Calculations on BaSm2CoO5 (Immm) with DFT-HSE06 (remark: 4f levels left out) yield a theoretical least direct gap of 3.09 eV.
With DFT-HSE06, we obtain for monoclinic KFeInF6 (C2/c) a theoretical least direct gap of 2.93 eV.